Simulation summary

freestanding ZrO₂ membrane with (100) faces and 6 cation layers, derived from the antipolar orthorhombic Pbca polymorph, indexed on a 10.1 × 5.3 × 5.1 Å cell, with 2 H2O taken up on each face per 27 Å² cell | LDA on r2SCAN+rVV10 geometries (remark: not checked against measurements) | formation energy relative to monoclinic P21/c bulk and gas-phase H₂O at 0 K: -91.8 meV per cation | relative energy of the parent bulk polymorph, referenced to bulk monoclinic P21/c: 26.4 meV per cation
freestanding (011)-oriented monoclinic Hf₀.₅Zr₀.₅O₂ (P21/c) thin film with a thickness of 8 cation layers, Hf and Zr in alternate planes, with 2 H2O taken up on each face per 38 Å² cell | r2SCAN+rVV10 (remark: not checked against measurements) | formation energy relative to monoclinic P21/c bulk and gas-phase H₂O at 0 K: 79.0 meV per cation